DFT results

crystal  space group  functional  result
Sr3Ga2SnSi  Imm2  r2SCAN  optical absorption per unit volume of a small spherical particle in water between 400 and 700 nm 12 μm²/μm³; optical absorption per unit volume of a small spherical particle in water between 700 and 1350 nm 4.5 μm²/μm³
GdGa3(BO3)4  R32  r2SCAN  shortest B–O bond length 1.37 Å; shortest Ga–O bond length 1.93 Å; shortest Gd–O bond length 2.35 Å
monoclinic In₂Sn₅Bi₂  C2/m, #12  r2SCAN+rVV10  electron occupation of the 5p subshell per tin atom 2.3; barycentre of the filled part of the Sn 5p band referenced to the Fermi energy -3.22 eV; electron occupation of the 6s subshell per bismuth atom 1.9; barycentre of the filled part of the Bi 6s band referenced to the Fermi energy -10.82 eV; electron occupation of the 6p subshell per bismuth atom 3.0; barycentre of the filled part of the Bi 6p band referenced to the Fermi energy -2.87 eV
CuGa2O(SeO3)3  Pmna  r2SCAN  shortest Se–O bond length 1.69 Å; shortest Ga–O bond length 1.84 Å; shortest Cu–O bond length 1.90 Å